Relaxed structures from a DFT study of interstitial Hf at the 30° Shockley partial in Si (Fd-3m)

They can include metastable forms and reference structures, such as a clean host or a free molecule. Learned potentials proposed many of the starting structures, and made any amorphous part.

The defect in the dipole's cell (HfSi576, charge -1), relaxed in r2SCAN:
577
Lattice="20.5541 -18.8822 0.9265 19.5229 18.8822 -0.7957 0 0 15.3992" pbc="T T T"
Si 11.99 9.026 -0.317
Si 27.566 9.817 -0.272
Si 16.494 5.888 -0.158
Si 25.376 6.673 -0.181
Si 18.701 9.026 -0.15
Si 25.357 9.021 -0.191
Si 14.225 9.821 -0.216
Si 14.249 12.193 -0.203
Si 16.546 3.532 -0.088
Si 23.218 3.532 -0.072
Si 23.166 5.884 -0.131
Si 18.719 6.67 -0.131
Si 20.925 9.808 -0.144
Si 20.936 12.165 -0.119
Si 16.493 12.963 -0.136
Si 23.156 12.95 -0.142
Si 16.547 15.324 -0.072
Si 23.194 15.306 -0.078
Si 21.011 2.742 -0.048
Si 18.794 16.11 -0.038
Si 12.382 -0.415 0.143
Si 18.916 -0.399 0.082
Si 14.552 0.387 0.072
Si 21.122 0.388 0.063
Si 27.703 0.463 0.107
Si 19.047 -2.752 0.187
Si 12.425 -2.782 0.267
Si 25.739 -2.75 0.277
Si 28.082 -6.669 0.415
Si 10.288 -6.039 0.432
Si 10.286 -3.73 0.434
Si 8.048 -6.732 0.549
Si 30.32 -5.856 0.528
Si 30.335 -3.476 0.482
Si 5.879 -2.775 0.663
Si 32.579 -2.688 0.808
Si 5.959 -0.394 0.838
Si 3.797 0.409 0.923
Si 39.537 -0.404 1.038
Si 37.338 0.398 1.074
Si 32.793 -0.345 1.228
Si 4.066 2.763 1.155
Si 6.335 3.528 1.241
Si 6.377 5.892 1.32
Si 33.103 3.605 1.429
Si 33.125 5.944 1.475
Si 8.626 6.645 1.519
Si 28.682 6.739 1.629
Si 28.678 9.07 1.639
Si 10.876 9.831 1.585
Si 9.19 -0.626 1.714
Si 10.95 2.691 1.679
Si 30.888 2.882 1.652
Si 13.133 5.877 1.679
Si 26.488 5.913 1.744
Si 15.362 6.671 1.749
Si 15.351 9.034 1.721
Si 24.248 9.802 1.743
Si 13.173 3.515 1.762
Si 26.525 3.562 1.803
Si 19.836 5.883 1.804
Si 22.052 6.667 1.795
Si 22.032 9.019 1.778
Si 17.584 9.813 1.769
Si 17.603 12.173 1.791
Si 24.251 12.15 1.766
Si 19.834 12.955 1.813
Si 17.674 2.744 1.86
Si 24.33 2.752 1.862
Si 19.89 3.529 1.866
Si 19.886 15.312 1.879
Si 22.113 16.108 1.868
Si 15.599 -0.402 2.044
Si 22.236 -0.402 2.001
Si 28.828 -0.396 1.998
Si 11.249 0.365 2.04
Si 17.803 0.391 2.006
Si 24.426 0.398 1.987
Si 17.964 -16.119 2.084
Si 20.189 -15.323 2.069
Si 20.237 -12.965 2.146
Si 20.17 -3.539 2.123
Si 15.726 -2.756 2.133
Si 22.385 -2.754 2.134
Si 15.815 -12.162 2.199
Si 22.467 -12.182 2.166
Si 15.818 -9.813 2.228
Si 22.483 -9.822 2.199
Si 18.034 -9.03 2.193
Si 24.716 -9.044 2.249
Si 18.012 -6.677 2.184
Si 24.703 -6.682 2.231
Si 13.571 -5.908 2.244
Si 20.228 -5.893 2.177
Si 13.528 -3.555 2.195
Si 26.892 -3.533 2.236
Si 11.384 -9.065 2.347
Si 26.934 -5.895 2.311
Si 9.172 -2.886 2.325
Si 29.12 -2.723 2.325
Si 30.882 0.621 2.262
Si 29.199 -9.856 2.406
Si 11.374 -6.728 2.37
Si 31.451 -6.673 2.474
Si 6.941 -5.958 2.493
Si 6.963 -3.62 2.539
Si 33.695 -5.895 2.642
Si 33.742 -3.527 2.703
Si 7.259 0.362 2.692
Si 36.014 -2.769 2.794
Si 2.727 -0.406 2.836
Si 0.54 0.4 2.876
Si 36.294 -0.416 3.004
Si 34.126 0.376 3.076
Si 7.479 2.703 3.149
Si 34.197 2.755 3.295
Si 32.023 6.716 3.42
Si 9.749 3.43 3.536
Si 9.752 5.822 3.477
Si 11.992 9.024 3.535
Si 29.791 3.718 3.554
Si 29.782 6.027 3.55
Si 11.987 6.645 3.579
Si 14.228 9.814 3.636
Si 27.573 9.822 3.589
Si 14.316 2.734 3.728
Si 27.649 2.775 3.717
Si 16.489 5.886 3.692
Si 23.169 5.89 3.722
Si 18.715 6.669 3.72
Si 25.377 6.686 3.674
Si 18.7 9.026 3.699
Si 25.359 9.035 3.662
Si 20.925 9.81 3.706
Si 14.253 12.182 3.65
Si 20.942 12.167 3.729
Si 16.496 12.954 3.721
Si 23.165 12.954 3.706
Si 21.013 2.746 3.804
Si 16.539 3.527 3.765
Si 23.219 3.537 3.782
Si 16.555 15.312 3.789
Si 23.216 15.311 3.767
Si 18.796 16.107 3.819
Si 18.94 -0.396 3.931
Si 25.517 -0.398 3.934
Si 21.137 0.393 3.919
Si 27.691 0.406 3.877
Si 21.28 -16.116 3.984
Si 16.879 -15.317 4.031
Si 23.521 -15.323 4.015
Si 19.05 -2.75 4.036
Si 12.231 -0.431 4.049
Si 14.443 0.384 3.953
Si 16.914 -12.961 4.104
Si 23.576 -12.964 4.093
Si 19.134 -12.175 4.08
Si 19.143 -9.818 4.114
Si 21.367 -9.035 4.121
Si 21.347 -6.679 4.11
Si 16.901 -5.895 4.11
Si 23.572 -5.899 4.14
Si 16.845 -3.543 4.059
Si 23.519 -3.542 4.078
Si 12.418 -2.777 4.126
Si 25.739 -2.745 4.123
Si 25.818 -12.189 4.162
Si 12.505 -9.835 4.243
Si 25.842 -9.822 4.187
Si 14.71 -9.032 4.163
Si 14.691 -6.683 4.157
Si 28.082 -9.042 4.303
Si 28.09 -6.662 4.259
Si 10.244 -5.915 4.292
Si 10.226 -3.554 4.299
Si 30.345 -3.459 4.304
Si 8.041 -6.718 4.407
Si 30.329 -5.846 4.357
Si 5.921 -2.796 4.507
Si 32.634 -2.731 4.631
Si 6.135 -0.433 4.63
Si 3.927 0.39 4.731
Si 30.942 0.619 4.718
Si 39.528 -0.409 4.92
Si 33.004 -0.4 4.972
Si 37.349 0.396 4.966
Si 4.085 2.754 4.996
Si 6.348 3.518 5.075
Si 33.136 3.611 5.242
Si 6.385 5.886 5.16
Si 33.137 5.948 5.318
Si 30.934 2.868 5.382
Si 8.631 6.645 5.364
Si 10.873 9.841 5.431
Si 10.922 2.677 5.545
Si 13.124 5.865 5.532
Si 28.689 6.727 5.509
Si 28.682 9.062 5.505
Si 13.158 3.498 5.617
Si 26.531 3.555 5.635
Si 26.491 5.908 5.591
Si 15.357 6.661 5.602
Si 22.052 6.669 5.646
Si 15.352 9.025 5.572
Si 22.03 9.021 5.629
Si 17.585 9.807 5.621
Si 24.244 9.807 5.595
Si 17.609 12.166 5.643
Si 24.245 12.153 5.622
Si 29.005 -0.355 5.712
Si 17.677 2.747 5.709
Si 24.335 2.751 5.713
Si 19.891 3.532 5.717
Si 19.836 5.886 5.654
Si 19.839 12.954 5.662
Si 19.9 15.311 5.725
Si 22.127 16.109 5.711
Si 17.822 0.394 5.837
Si 24.433 0.399 5.848
Si 17.961 -16.117 5.937
Si 20.186 -15.317 5.923
Si 15.628 -0.403 5.855
Si 22.239 -0.4 5.866
Si 20.237 -12.96 5.998
Si 15.824 -12.157 6.044
Si 22.466 -12.174 6.018
Si 22.486 -9.814 6.049
Si 18.037 -9.027 6.044
Si 18.012 -6.675 6.037
Si 20.229 -5.892 6.028
Si 13.534 -3.559 6.044
Si 20.17 -3.537 5.973
Si 15.731 -2.756 5.977
Si 22.385 -2.753 5.981
Si 11.095 0.346 5.989
Si 15.821 -9.809 6.078
Si 24.72 -9.033 6.1
Si 24.713 -6.67 6.079
Si 13.575 -5.911 6.087
Si 26.918 -3.51 6.077
Si 11.384 -9.068 6.172
Si 11.377 -6.732 6.171
Si 26.948 -5.877 6.154
Si 29.154 -2.687 6.152
Si 29.2 -9.855 6.253
Si 31.446 -6.658 6.318
Si 9.144 -2.875 6.305
Si 6.935 -5.961 6.357
Si 6.944 -3.623 6.423
Si 33.696 -5.905 6.496
Si 33.746 -3.542 6.561
Si 36.009 -2.769 6.646
Si 2.785 -0.404 6.644
Si 7.095 0.392 6.645
Si 0.594 0.399 6.701
Si 36.231 -0.408 6.867
Si 34.054 0.416 6.922
Si 9.145 -0.622 6.96
Si 7.45 2.722 7.019
Si 34.174 2.776 7.143
Si 9.745 5.829 7.33
Si 32.026 6.715 7.265
Si 9.733 3.441 7.392
Si 29.853 3.559 7.38
Si 29.823 5.912 7.388
Si 11.983 6.647 7.428
Si 11.991 9.026 7.378
Si 27.569 9.811 7.444
Si 16.493 5.89 7.544
Si 25.375 6.684 7.517
Si 25.356 9.028 7.507
Si 14.23 9.81 7.486
Si 14.259 12.176 7.498
Si 27.821 0.439 7.61
Si 14.327 2.734 7.575
Si 27.659 2.789 7.553
Si 16.545 3.534 7.614
Si 23.221 3.533 7.632
Si 23.168 5.886 7.572
Si 18.717 6.671 7.572
Si 18.7 9.027 7.552
Si 20.924 9.81 7.558
Si 20.935 12.166 7.584
Si 16.501 12.956 7.568
Si 23.155 12.952 7.561
Si 16.568 15.315 7.633
Si 23.192 15.308 7.626
Si 25.618 -0.391 7.75
Si 21.013 2.743 7.654
Si 18.809 16.108 7.663
Si 21.29 -16.115 7.829
Si 12.38 -0.415 7.844
Si 18.918 -0.397 7.79
Si 14.55 0.387 7.774
Si 21.124 0.39 7.776
Si 16.87 -15.317 7.883
Si 23.53 -15.324 7.856
Si 23.581 -12.964 7.937
Si 19.133 -12.174 7.932
Si 16.841 -3.54 7.911
Si 23.524 -3.533 7.922
Si 19.048 -2.75 7.888
Si 16.911 -12.96 7.955
Si 25.824 -12.194 8.006
Si 19.145 -9.817 7.964
Si 25.845 -9.824 8.034
Si 14.705 -9.036 8.014
Si 21.369 -9.032 7.971
Si 14.682 -6.686 8.01
Si 21.353 -6.675 7.958
Si 16.893 -5.893 7.961
Si 23.579 -5.891 7.987
Si 12.423 -2.782 7.969
Si 25.748 -2.74 7.957
Si 12.491 -9.822 8.092
Si 28.087 -6.659 8.105
Si 10.287 -6.038 8.135
Si 10.284 -3.729 8.135
Si 30.346 -3.436 8.149
Si 28.083 -9.04 8.151
Si 30.321 -5.831 8.204
Si 8.049 -6.736 8.258
Si 5.877 -2.773 8.367
Si 32.627 -2.721 8.477
Si 5.957 -0.392 8.542
Si 3.794 0.41 8.629
Si 39.562 -0.407 8.747
Si 32.921 -0.385 8.791
Si 37.373 0.395 8.789
Si 4.066 2.764 8.857
Si 6.334 3.529 8.941
Si 6.377 5.894 9.019
Si 33.109 3.591 9.111
Si 33.128 5.932 9.166
Si 8.626 6.648 9.218
Si 30.903 2.836 9.334
Si 28.713 6.682 9.338
Si 28.693 9.029 9.343
Si 10.875 9.837 9.278
Si 9.188 -0.625 9.415
Si 10.949 2.692 9.379
Si 13.132 5.878 9.379
Si 26.497 5.914 9.427
Si 15.351 9.034 9.427
Si 24.248 9.802 9.444
Si 13.172 3.516 9.462
Si 26.538 3.571 9.474
Si 19.835 5.883 9.505
Si 15.361 6.671 9.453
Si 22.052 6.667 9.496
Si 22.032 9.02 9.479
Si 17.584 9.813 9.474
Si 17.602 12.172 9.499
Si 24.251 12.15 9.467
Si 19.832 12.956 9.517
Si 28.853 -0.352 9.579
Si 17.674 2.744 9.561
Si 24.35 2.748 9.555
Si 19.891 3.529 9.567
Si 19.885 15.313 9.587
Si 22.111 16.108 9.574
Si 15.597 -0.403 9.745
Si 22.281 -0.396 9.696
Si 11.247 0.366 9.74
Si 17.801 0.391 9.709
Si 24.494 0.394 9.672
Si 31.037 0.56 9.738
Si 17.962 -16.118 9.783
Si 20.188 -15.321 9.769
Si 20.238 -12.964 9.846
Si 20.179 -3.535 9.821
Si 15.726 -2.757 9.834
Si 22.396 -2.749 9.83
Si 15.817 -12.166 9.896
Si 22.468 -12.18 9.866
Si 15.818 -9.816 9.927
Si 22.485 -9.82 9.899
Si 18.035 -9.03 9.892
Si 24.717 -9.041 9.948
Si 18.015 -6.677 9.883
Si 24.704 -6.678 9.928
Si 13.57 -5.912 9.944
Si 20.232 -5.89 9.876
Si 13.528 -3.558 9.895
Si 26.867 -3.529 9.93
Si 11.385 -9.072 10.048
Si 26.936 -5.892 10.003
Si 9.171 -2.885 10.026
Si 29.079 -2.713 9.974
Si 29.198 -9.851 10.103
Si 11.374 -6.733 10.07
Si 31.458 -6.662 10.149
Si 6.941 -5.957 10.196
Si 6.962 -3.618 10.241
Si 33.705 -5.904 10.341
Si 33.762 -3.54 10.383
Si 7.258 0.364 10.393
Si 36.021 -2.762 10.486
Si 2.724 -0.406 10.546
Si 0.536 0.399 10.592
Si 36.275 -0.407 10.702
Si 34.105 0.402 10.713
Si 7.479 2.705 10.849
Si 34.179 2.768 10.999
Si 32.024 6.697 11.117
Si 9.749 3.432 11.236
Si 9.751 5.824 11.176
Si 11.99 9.029 11.232
Si 29.839 3.593 11.289
Si 29.811 5.932 11.266
Si 11.986 6.648 11.277
Si 14.225 9.82 11.341
Si 27.579 9.809 11.279
Si 14.315 2.734 11.427
Si 27.647 2.811 11.39
Si 16.488 5.885 11.394
Si 23.175 5.886 11.417
Si 18.714 6.668 11.421
Si 25.386 6.678 11.365
Si 18.7 9.026 11.401
Si 25.363 9.027 11.357
Si 20.925 9.81 11.406
Si 14.247 12.191 11.361
Si 20.941 12.167 11.431
Si 16.489 12.962 11.424
Si 23.164 12.952 11.407
Si 27.763 0.483 11.544
Si 21.02 2.743 11.5
Si 16.539 3.527 11.465
Si 23.228 3.532 11.474
Si 16.537 15.322 11.496
Si 23.214 15.31 11.47
Si 18.781 16.109 11.523
Si 18.952 -0.397 11.624
Si 25.597 -0.396 11.625
Si 21.154 0.391 11.607
Si 21.276 -16.116 11.686
Si 16.87 -15.318 11.732
Si 23.518 -15.323 11.715
Si 19.055 -2.751 11.734
Si 12.23 -0.432 11.748
Si 14.441 0.385 11.652
Si 16.91 -12.963 11.805
Si 23.574 -12.964 11.793
Si 19.131 -12.175 11.78
Si 19.143 -9.818 11.814
Si 21.368 -9.033 11.821
Si 21.351 -6.675 11.809
Si 16.901 -5.898 11.809
Si 23.578 -5.893 11.84
Si 16.848 -3.544 11.757
Si 23.523 -3.534 11.779
Si 12.418 -2.778 11.825
Si 25.746 -2.743 11.831
Hf 30.367 -0.914 11.816
Si 25.817 -12.191 11.862
Si 12.504 -9.85 11.941
Si 25.838 -9.824 11.887
Si 14.708 -9.04 11.863
Si 14.691 -6.69 11.857
Si 28.079 -9.049 12.004
Si 28.064 -6.67 11.96
Si 10.244 -5.918 11.99
Si 10.227 -3.556 11.998
Si 8.045 -6.727 12.101
Si 30.32 -5.911 12.055
Si 30.308 -3.548 12.078
Si 5.919 -2.793 12.208
Si 32.642 -2.716 12.285
Si 6.135 -0.431 12.331
Si 3.928 0.391 12.435
Si 32.896 -0.361 12.574
Si 39.494 -0.405 12.629
Si 37.302 0.4 12.68
Si 4.085 2.755 12.696
Si 6.348 3.518 12.775
Si 6.385 5.886 12.861
Si 33.101 3.579 12.969
Si 33.121 5.924 13.021
Si 8.631 6.644 13.064
Si 10.873 9.834 13.133
Si 10.923 2.678 13.244
Si 30.922 2.741 13.194
Si 13.123 5.867 13.231
Si 28.696 6.709 13.194
Si 28.686 9.048 13.192
Si 13.157 3.5 13.315
Si 26.531 3.551 13.333
Si 26.493 5.902 13.287
Si 15.356 6.663 13.302
Si 22.055 6.665 13.34
Si 15.349 9.027 13.274
Si 22.032 9.018 13.327
Si 17.583 9.809 13.321
Si 24.248 9.799 13.292
Si 24.247 12.146 13.32
Si 17.605 12.169 13.343
Si 17.679 2.744 13.406
Si 24.336 2.749 13.409
Si 19.894 3.529 13.412
Si 19.838 5.883 13.351
Si 19.836 12.955 13.362
Si 19.891 15.313 13.426
Si 22.12 16.108 13.412
Si 17.825 0.392 13.528
Si 24.456 0.395 13.528
Si 17.949 -16.115 13.64
Si 20.178 -15.319 13.624
Si 15.63 -0.404 13.55
Si 22.255 -0.401 13.553
Si 28.766 -0.333 13.63
Si 20.232 -12.963 13.698
Si 15.811 -12.172 13.747
Si 22.462 -12.177 13.718
Si 22.482 -9.818 13.749
Si 18.032 -9.033 13.744
Si 18.011 -6.679 13.736
Si 20.228 -5.894 13.728
Si 13.535 -3.561 13.742
Si 20.171 -3.539 13.673
Si 15.732 -2.757 13.674
Si 22.386 -2.753 13.684
Si 11.096 0.347 13.688
Si 15.815 -9.82 13.779
Si 24.715 -9.04 13.801
Si 24.705 -6.678 13.782
Si 13.575 -5.914 13.785
Si 26.894 -3.527 13.787
Si 11.385 -9.075 13.869
Si 11.378 -6.737 13.869
Si 26.937 -5.889 13.865
Si 29.119 -2.722 13.936
Si 29.198 -9.856 13.955
Si 31.445 -6.667 14.036
Si 6.935 -5.961 14.049
Si 9.146 -2.875 14.003
Si 31.099 0.518 13.988
Si 6.945 -3.624 14.119
Si 33.68 -5.871 14.196
Si 33.698 -3.49 14.273
Si 35.974 -2.745 14.345
Si 2.777 -0.404 14.343
Si 7.099 0.392 14.344
Si 0.582 0.398 14.399
Si 36.123 -0.381 14.567
Si 9.148 -0.623 14.658
Si 33.883 0.441 14.68
Si 7.451 2.722 14.719
Si 34.16 2.786 14.871
Si 9.745 5.828 15.031
Si 32.018 6.713 14.969
Si 9.735 3.441 15.092
Si 29.826 3.605 15.106
Si 29.802 5.947 15.106
Si 11.983 6.647 15.128
Si 14.328 2.734 15.273
Si 27.638 2.808 15.271
Si 21.287 -16.117 15.527
Si 25.539 -0.402 15.482
Si 16.862 -15.32 15.591
Si 23.528 -15.326 15.555
Si 23.579 -12.967 15.637
Si 19.127 -12.176 15.632
Si 16.84 -3.54 15.609
Si 23.517 -3.54 15.629
Si 16.905 -12.964 15.658
Si 25.822 -12.198 15.706
Si 19.142 -9.82 15.664
Si 25.842 -9.829 15.735
Si 14.704 -9.037 15.713
Si 21.366 -9.036 15.672
Si 14.682 -6.687 15.709
Si 21.349 -6.679 15.659
Si 16.892 -5.894 15.66
Si 23.573 -5.897 15.691
Si 12.49 -9.823 15.792
Si 28.08 -9.047 15.854
